{"formula": "PdMnO4", "sg": "P-1", "xc": "r2SCANh", "net moment [μB per atom]": 0.00}